DFT results

We ran hybrid DFT (HSE06) on Br substituting for Te in La3RuTe (C2/m) (1 in 6) (remark: doubtful: the cells may differ in a second way, such as a distortion that only some of them made, so their differences needn't come from the stated change) and found that its electronic density of states near the Fermi level (within about 0.4 eV) is 0.548 states/eV per atom. When Hf3ZrC2 (R-3m, no. 166) is calculated with BEEF-vdW, the electronic density of states near the Fermi level (within about 0.4 eV) is 0.550 states/eV per atom. When a neutral indium monovacancy (11-fold site) in ScCoIn5 (P4/mmm, no. 123) (28-atom simulation cell) is calculated with DFT (r2SCAN), the electronic density of states near the Fermi level (within about 0.4 eV) is 0.454 states/eV per atom. We ran DFT (r2SCAN) on Ga substituting for Fe in Fe3Ge (Pm-3m) (1 in 24) and found that its electronic density of states near the Fermi level (within about 0.4 eV) is 0.487 states/eV per atom, its electron spin polarization in an energy window around EF is -17.25 %, its net spin magnetic moment per cell is 61.73 μ_B and its max. atomic spin moment ms is 2.818 μ_B. When Sr3MgAl8 (R3m, no. 160) is calculated with DFT (r2SCAN), the electronic density of states near the Fermi level (within about 0.4 eV) is 0.505 states/eV per atom. When Zn substituting for Rh in Ti2Rh (I4/mmm) (1 in 9) is calculated with DFT-PBEsol, the electronic density of states near the Fermi level (within about 0.4 eV) is 0.649 states/eV per atom. We ran hybrid DFT (HSE06) on a bismuth-on-selenium substitution (site 1 of 4) in NbWSe2Te2 (Cm, no. 8) (with 6.25% bismuth) and found that its electronic density of states near the Fermi level (within about 0.4 eV) is 0.396 states/eV per atom. We ran DFT (r2SCAN) on a silicon-on-nitrogen substitution (next to 3 Ga and 1 In) in InGa3N3As (Cm, no. 8) (sublattice concentration 1/12) and found that its electronic density of states near the Fermi level (within about 0.4 eV) is 0.084 states/eV per atom. We ran WC on HfRhNi4 (F-43m) and found that its electronic density of states near the Fermi level (within about 0.4 eV) is 1.437 states/eV per atom. When Lu substituting for Y in MgYAg6 (C2/m) (1 in 4) is calculated with DFT (r2SCAN), the electronic density of states near the Fermi level (within about 0.4 eV) is 0.358 states/eV per atom. When a bismuth-on-tin substitution in CaGa2Sn (Pnma, no. 62) (sublattice concentration 1/8) is calculated with r2SCAN+D3(BJ) (remark: doubtful), the electronic density of states near the Fermi level (within about 0.4 eV) is 0.246 states/eV per atom. When Ta2W4PS9Se2 (P1, no. 1) (dopants far apart) is calculated with DFT (LDA), the electronic density of states near the Fermi level (within about 0.4 eV) is 0.450 states/eV per atom.